According to PBEsol, a silicon-for-oxygen substitution (site 3 of 3) in Ba5Ta4O15 (space group P-3m1, #164) (1 in 15) (remark: doubtful: the moment doesn't fit the electron count, so bands are partly filled on this k-mesh) has a net spin moment of the cell of 0.875 μB and a largest spin moment on one atom of 0.309 μB.
At the r2SCAN level, CoPtF6 (space group R-3, #148) shows a lattice constant a of 4.987 Å, a lattice constant c of 13.66 Å, a density of 6.232 g/cm³, a mean distance to the nearest neighbour of 1.962 Å and a shortest distance between two atoms of 1.957 Å. Measurements on it find a = 5, c = 13.82 Å (LiSbF6 type, powder) and a density of 6.09 g/cm³ (LiSbF6 type, powder).
According to r2SCAN+rVV10, a lead-for-aluminum substitution (site 2 of 3) in In2Ga3Al3P8 (space group Pm, #6) (1 in 6) has a substitution energy of 2.65 eV.
At the optB88-vdW level, an iron-for-iridium substitution in CaIr2Ge2 (space group I4/mmm, #139) (1 in 10) shows a density of states within about 0.4 eV of the Fermi level of 0.343 states/eV per atom.
At the PBEsol level, an arsenic-for-selenium substitution in Zn3S2Se (space group P3m1, #156) (1 in 4) (remark: doubtful: the moment doesn't fit the electron count, so bands are partly filled on this k-mesh) shows a net spin moment of the cell of 0.556 μB and a largest spin moment on one atom of 0.111 μB.
At the PBEsol level, the (11-20) surface of Rh3NiAl6 (space group P3m1) (4.1 Å film) shows a density of states within about 0.2 eV of the Fermi level of 0.721 states/eV per atom.
According to N12, In3Ga2PSb4 (space group R3m, #160) has a density of states within about 0.4 eV of the Fermi level of 0.102 states/eV per atom.
According to vdW-DF3-opt1, the (0001) surface plane of manganese (space group P6_3/mmc, #194) (4.0 Å film) has a calculated band gap of 0.00 eV. Measurements on bulk Mn (phase not stated) find a band gap of 0 eV (a metal, no gap).
According to B1WC, a silicon-for-carbon substitution in YAlCO (space group P6_3mc, #186) (1 in 8) has a calculated widest gap near the Fermi level of 1.501 eV and a calculated gap between filled and empty levels of 1.501 eV.
According to HSE06, the (110) surface plane of TiIrZn2 (space group F-43m, #216) (6.5 Å film) (remark: doubtful: it includes the strain energy of another functional's geometry) has a surface energy of 1.70 J/m2.
According to EAM (force field), FeCoPt6Ni6 (space group Cm, #8) has a bulk modulus of 189 GPa.
According to LDA+SOC, the (010) surface plane of Ni5Si (space group Cmmm, #65) (5.1 Å film) (remark: doubtful: it includes the strain energy of another functional's geometry) has a surface energy of 2.78 J/m2.
At the LDA (VWN) level, Cd substituting for Cu in θ-Al2Cu (space group I4/mcm) (25% Cd) shows a density of states within about 0.4 eV of the Fermi level of 0.310 states/eV per atom.
According to HISS, Co4Pd3Ni3 (space group P3m1, #156) has a density of states within about 0.4 eV of the Fermi level of 0.302 states/eV per atom, a spin polarisation near the Fermi level of -26.48 % and a largest spin moment on one atom of 2.170 μB.
According to PBEsol, ZrTiAg (space group P4/nmm, #129) has a density of states within about 0.2 eV of the Fermi level of 0.815 states/eV per atom, a shear modulus (Hill average) of 46.70 GPa, a Young's modulus (Hill average) of 123.9 GPa, an elastic constant C11 of 153.9 GPa, an elastic constant C12 of 106.5 GPa and an elastic constant C13 of 90.01 GPa.
According to r2SCAN, a lead-for-aluminum substitution in trititanium aluminide (space group I4/mmm, #139) (1 in 9) has a density of states within about 0.4 eV of the Fermi level of 1.001 states/eV per atom.
According to PET-OMat-S (machine-learned potential), Mg2Cd2PdPtCu6 (space group R3m, #160) has a bulk modulus of 108 GPa.
According to MS-B86bl, KAsSeO6 (space group P312, #149) has a calculated band gap of 3.59 eV.
According to r2SCAN+rVV10, nickel pyrovanadate (space group C2/m, #12) has a largest spin moment on one atom of 1.655 μB.
At the PBEsol0 level, S substituting for O in YAuOSe (space group Cmme) (1 in 8) shows a calculated widest gap near the Fermi level of 1.874 eV and a calculated gap between filled and empty levels of 1.874 eV.
At the BEEF-vdW level, a magnesium-for-indium substitution in LaCuIn (space group P31m, #157) (1 in 9) (remark: doubtful: it includes the strain energy of another functional's geometry) shows a substitution energy of 0.49 eV.
According to r2SCAN+rVV10+SOC, a tellurium-for-arsenic substitution (site 2 of 2) in Ga5N2PAs2 (space group R3m, #160) (1 in 8) (remark: doubtful) has a substitution energy of 1.03 eV.
At the LAK level, a molybdenum-for-titanium substitution in ilmenite magnesium titanate (1 in 8) shows a net spin moment of the cell of 2 μB and a largest spin moment on one atom of 1.596 μB.
At the HLE16 level, a gallium-for-germanium substitution in CaB2GeO6 (space group R-3, #148) (1 in 4) shows a net spin moment of the cell of 1.001 μB and a largest spin moment on one atom of 0.092 μB.